Calculations on the etch step HBr(g) → Br (on 1 Ga) + H (on 1 N) (HBr splitting its H-Br bond, starting over Ga and N) on GaN(10-10) (clean surface) (0.99 nm² slab model) with r2SCAN+rVV10 (remark: not checked against measurements) yield an E_rxn (product minus isolated reactants) of -3.30 eV.
Calculations on a bilayer of WSSe (Se-W-S from the bottom) on WSSe (S-W-Se from the bottom) in AbA BaB stacking (stacking written from the bottom layer up, anion sites capitalized) with r2SCAN+rVV10 (remark: not checked against measurements) yield a spacing of the atomic planes bounding the van der Waals gap of 3.296 angstrom, a frequency of the shearing vibration between rigid layers of 16.1 cm⁻¹ and an ω_LBM (rigid layers) of 27.2 cm⁻¹.
Calculations on V_Si near the interface of SiO2 on the polar faces of 4H-SiC (3.2 Å into the 4H-SiC from interface 1, the Si face, (0001), of 4H-SiC against SiO2, at a site bonded to 4 C, Fermi level at the VBM of 4H-SiC, against Si) with HISS (remark: one site in one model; not checked against measurements) yield a defect formation energy in charge state -1 of 9.83 eV, a defect formation energy in charge state -2 of 12.45 eV, a defect formation energy in charge state -3 of 15.57 eV and a defect formation energy in charge state -4 of 19.29 eV.
With HSE06 ΔSCF on r2SCAN+rVV10 geometries, we obtain for an S atom (bonded to H and C, and to Ti of the surface) of intact adsorbed EtSH on anatase TiO2(001) hydroxylated to 4.7 terminal OH groups/nm² (coverage 0.78 × 10¹⁴ cm⁻²) (remark: not checked against measurements; the real surface's full reconstruction is left out) a S 2p3/2 CLS (ref. S bonded to H and C in EtSH gas) of -0.15 eV.
Calculations on the (010) face of HfO2 in the monoclinic P21/c phase (with water at a chemical potential of -1.0 eV from a free molecule's energy at 0 K, lowest termination found) with r2SCAN+rVV10 (remark: this method missed its lab check) yield a surface energy of 1.04 J/m².
Calculations on an In atom (with a share of the trapped electrons; neighbours O at 2.14, 2.18, 2.22 and 2.47 Å; nearest metal In at 2.93 Å; 1.75 Å from the defect) at an O vacancy (charge 0; the missing O was bonded to 2 In and 1 Zn; nearest metals In at 1.6 Å, In at 1.7 Å, Zn at 2.2 Å, Ga at 3.2 Å and Zn at 3.3 Å) in amorphous InGaZnO4 of low density (5.24 g/cm³) with LAK on r2SCAN geometries (remark: such values missed their lab check, which had only other elements; a learned potential made the glass) yield a nuclear quadrupole interaction constant C_Q(¹¹⁵In) of -196 MHz and an electric field gradient asymmetry parameter of 0.79.
Calculations on B at the Ru/TiN coincidence phase boundary, (0001) plane of Ru against the Ti-terminated (111) plane of TiN (solute replacing Ru, d = 1.6 Å from the interface plane, solute density 1/1.01 nm⁻², coincidence cell 16:13, twist 13.9°, ε(TiN) = 0.3%, 0.3%) with DFT (r2SCAN) (remark: not checked against measurements; an idealized interface, with no sites tried inside the TiN) yield a solute trapping energy relative to an interstitial site in bulk Ru, negative if trapped of -0.45 eV.
With ωB97X-D3(BJ), we obtain for the transition state of the gas-phase reaction Ru(C2H5)Cp(CO)2 + cyclo[OSiH2OSiH2OSiH2] → Ru(OSiH2OSiH2OSiH2CH2CH3)Cp(CO)2 (singlet path; second reactant: a molecular model of a siloxane ring of three Si; surface modeled: silica) a length of the forming Si–C bond of 1.95 angstrom and a Si–C Mayer bond order (forming bond) of 0.94.
With LAK on r2SCAN geometries, we obtain for a Zn atom (bonded to 5 O at 1.96 to 2.24 Å) in amorphous multicomponent oxide with In, Ga and Zn cations in a mole ratio of 1:3:2 (pristine, quenched model 1) (remark: such values missed their lab check; a learned potential made the glass) a C_Q(⁶⁷Zn) of -20.4 MHz.
With r2SCAN+rVV10, we obtain for MoF6 adsorbed on a full inhibitor layer of trimethoxy(propyl)silane (bound by Si(nPr)(OMe)3 → SiC5H13O2* + CH2O* + ½ H2; 2.0 per nm²), less one molecule per cell, on clean (110) surface of tungsten (slab cell with a surface area of 1.48 nm²) (remark: the reference layer relaxed to a lower form) a nearest-neighbour distance from the molecule's F to surface W of 2.07 angstrom, a height of the precursor Mo atom above the topmost heavy atom of the undisturbed layer of -1.7 angstrom and a net Bader charge on the adsorbed molecule of -1.65 e.
Calculations on the reaction CH2CCH* → CHCCH* + H* on Rh(211) with harmonic transition-state theory on rev-vdW-DF2 (remark: this method missed its lab check on barriers) yield a log10 k_fwd (s⁻¹) at 200 °C of 8.4, a log10 k_fwd (s⁻¹) at 300 °C of 9.2, a log10 k_fwd (s⁻¹) at 400 °C of 9.9 and a log₁₀(k_−1/s⁻¹), reverse step, per site with θ = 1 for each reacting adsorbate, T = 300 °C of 6.8.
With DD-r2SCAN, we obtain for gold replacing silicon in alpha-quartz SiO2 (spin-polarized, total moment 1 μB at charge state 0 and 0 μB at charge state -1) (remark: from an extrapolated curve; such barriers missed their lab check, and real ones can be far lower) a classical activation energy for hole capture at charge -1, from the CC diagram of 1.93 eV.